Calculated properties

Formula  System  Theory  Remark  E_bind (In_Hf (q = 0) + Sr_Hf (q = +2) ⇌ (In_Hf–Sr_Hf) (q = +2), energy cost of separating the pair) [eV]
baddeleyite-type hafnium oxide  Sr_Hf–In_Hf complex  PBE0  the host may rearrange around In_Hf–Sr_Hf(+2); the host may rearrange around Sr_Hf(+2)  0.29